{"formula": "amorphous InGaZnO4", "case": "O atom (of a hydroxyl; neighbours Zn at 1.94 Å (which has 4 O), In at 2.09 Å (5 O); H at 0.972 Å; 0.97 Å from the defect) at interstitial H (charge +1; as a hydroxyl; nearest metals In at 2.6 Å, Ga at 2.7 Å, Zn at 2.7 Å, Zn at 2.8 Å and Ga at 3.0 Å), 1 eV broadening, energy scale calibrated to ZnO's measured peak", "xc": "LAK with a full core hole on r2SCAN geometries", "remark": "not checked against measurements; a learned potential made the glass", "oxygen K-shell absorption cross-section σ at the spectrum's only peak [Mb]": 1.09}